With r²SCAN+rVV10, we obtain for AlZn3As3 in C222_1, no. 20 a crystallographic density Dx of 5.17 g/cm³, an E_hull (compound itself excluded from the hull) of 58 meV atom⁻¹ and a cohesive energy of the solid of 2.83 eV per atom.